Computed values

free-standing (111) slab of polar orthorhombic (Pca21) Hf$_{0.5}$Zr$_{0.5}$O$_{2}$ with 6 cation layers, polar axis c, Hf and Zr in alternate planes, with 1 × (OH⁻ added on the positive face and H⁺ added on the negative face), doped with 1 Sr for Hf and 1 O vacancy per 45 Å² cell, dopants in the outermost cation layer at the polarization's positive face by LDA on r2SCAN+rVV10 geometries (remark: not checked against measurements; includes a lasting rearrangement of the host) -> ΔE$_{sol}$ (host + rock-salt SrO → doped host + monoclinic HfO$_{2}$) -1.841 eV per Sr